GW (G0W0@PBE) gives GeTiO3 (Amm2) a computed electronic band gap of 3.7 eV.
SCAN predicts that cubic BaZrO3 (Pm-3m) has a computed electronic band gap of 3.8 eV. In experiments on BaZrO3 (Pm-3m), the band gap is 5.33 eV (cubic perovskite).
DFT (r2SCAN) predicts that ordered Zr0.2Ti0.8N (Immm) (under biaxial strain of +2% in the (001) plane) has a computed electronic band gap of 0.0 eV.
DFT (PBEsol) predicts that BaFCl (P4/nmm) (under biaxial strain of -1.5% in the (100) plane) has a computed electronic band gap of 5.2 eV.